When a Nb-for-Si substitution (Nb(Si)) in CdI2-type silicon disulfide (4.17% Nb doping) is calculated with MS1 (remark: doubtful: the cells may differ in a second way, such as a distortion that only some of them made, so their differences needn't come from the stated change), the calculated width of the largest electronic gap close to EF is 1.282 eV and the calculated energy of the lowest unoccupied state relative to the highest occupied state is 0.000 eV.
When the (0 0 1) surface plane of Ag1 Se2 Y1 (space group P212121, orthorhombic) (6.8 Å thick) is calculated with HSE03, the calculated min. direct gap is 3.158 eV.
When the (11-20) surface plane of O6 Sn1 V2 (space group P-31m, trigonal) (7.3 Å thick) is calculated with PBEsol+DMFT, the largest paramagnetic-state d-shell local moment at long times is 0.290 Bohr magnetons and the largest unscreened (instantaneous) d-shell local moment is 1.492 Bohr magnetons.
When a P-for-O substitution (P(O)) (next to 3 Zr) in lead zirconate (PbZrO3) (space group P21/c, monoclinic) (site fraction 1/24) is calculated with DFT (PBEsol), the total spin magnetic moment of the cell is 1 Bohr magnetons and the largest local spin magnetic moment μ_spin is 0.347 Bohr magnetons.